First-principles data

* clean (100) face of TiN versus amorphous Si3N4 carrying 4.3 NH2 and 4.3 NH groups per square nanometer, initial uptake of RuO4 after the inhibitor bis(dimethylamino)dimethylsilane (100 Pa; a full layer wherever it stays), at 10 Pa precursor: transition-state theory on rev-vdW-DF2//r2SCAN+rVV10 (no better than guessing on published processes) (remark: this method missed its lab check on sticking probabilities; first steps on ideal surfaces, not a film's selectivity; one patch of a glass that a learned potential made; the limits are for a further step that takes 1 s or no time; the slab has a lower form; this approach missed its lab check on selectivity; uptake on TiN(100) may be too high) lower limit of log10(uptake rate on TiN(100) / uptake rate on Si3N4) at 350 °C 7.8, upper limit of the base-10 logarithm of the uptake rate on TiN(100) relative to Si3N4 at 350 °C 10.1
* CH3CH2O(a) → CH3CHO(a) + H(a) on the Co(0001) facet: rev-vdW-DF2 (remark: not checked against measurements) reaction energy with each species adsorbed separately 0.31 eV
* clean RuAl(110) surface, surface Ru atom (bonded to 6 Al and 4 Ru, and to Cl of the adsorbate; level with the adsorbate-free surface's top heavy atom; one of 2 alike) beside reacted HfCl4 (split into Cl3Hf (on Al and Ru) and Cl (on Al and Ru)), surface coverage 1.00 nm⁻²: PBEsol ΔSCF on r2SCAN+rVV10 geometries (remark: its lab check passed, but had no case like this; its calibration, in a metal, may not carry over; other products may be lower) binding energy of the Ru 3d5/2 photoemission line (zero at the Fermi level, calibrated using one measured line) 278.66 eV
* freestanding rutile-type TiO2 (P42/mnm) nanosheet with (001) faces and a thickness of 10 cation layers, double-sided adsorption, 4 HCl per side per (2×2) cell of 84 Å²: r2SCAN on r2SCAN+rVV10 geometries (remark: not checked against measurements) γ_surf (mean of both faces, relative to the crystal and free HCl at 0 K) 0.19 J m-2, energy of adsorption on the initially bare film, per HCl (negative when energetically favoured) -1.631 eV
* β-Ga2O3:I (C2/m) with [I] = 1.6×10²¹ cm⁻³ (2.78% of the O sites), periodic array of neutral dopants, site beside 3 Ga (1 of them tetrahedral), at the undoped r2SCAN lattice, site symmetry m: r2SCAN (remark: not checked against measurements; forms that distort the whole host were lower) mean bond distance between the iodine atom and its first neighbours 2.593 Å, smallest first-neighbour distance around iodine 2.527 Å, longest I nearest-neighbor bond length 2.726 Å, distance of I from the ideal lattice position 0.55 Å, mean undoped-host bond length at the substitution site 1.909 Å
* cubic AuAl2 [Fm-3m], chlorine interstitial migration, p(HCl) = p(H2) = 1 bar, assuming a dilute solution and no compound formation: RPBE + harmonic transition-state theory on rescaled r2SCAN geometries and vibrations (remark: not checked against measurements; the barrier differs much at the rougher settings that chose the path; reaching this path from the most stable site may cost more) log10 permeability in atoms/(m·s) at 100 °C -30.9, log10 permeability in atoms/(m·s) at 400 °C -9.3, log10 permeability in atoms/(m·s) at 800 °C 0.8
* amorphous multicomponent oxide with In, Ga and Zn cations in a mole ratio of 4:1:1, O atom (neighbours Ga at 1.88 Å (which has 5 O), In at 2.09 Å (4 O), In at 2.11 Å (6 O); 3.06 Å from the defect) at an O vacancy (charge +1; the missing O was bonded to 3 In and 1 Zn; nearest metals In at 2.2 Å, In at 2.3 Å, Zn at 2.6 Å, In at 2.6 Å and Ga at 3.3 Å): LAK on r2SCAN geometries (remark: not checked against measurements; a learned potential made the glass; it may ionize in a larger cell; this form is never the stable one in HSE06) isotropic ¹⁷O hyperfine constant a_iso -52.3 MHz, ¹⁷O hyperfine coupling A_xx (smallest-magnitude principal value) -45.0 MHz, intermediate-magnitude principal value of the ¹⁷O hyperfine tensor -45.8 MHz, largest-magnitude principal value of the ¹⁷O hyperfine tensor -66.1 MHz
* NaCl [Fm-3m], cleavage on the (211) plane, cut between atomic planes 1.14 Å apart, with Na and Cl outermost on both sides: PBEsol on rescaled r2SCAN geometries (remark: not checked against measurements) relaxed work of separation W_sep in the 1×1 surface cell (both surfaces combined) 0.935 J m-2, sum of the unrelaxed surface energies of the two cleavage faces (γ_1 + γ_2) 1.41 J m-2, ideal cleavage strength (rigid separation, estimated at the opening where the r2SCAN stress peaks) 5.62 GPa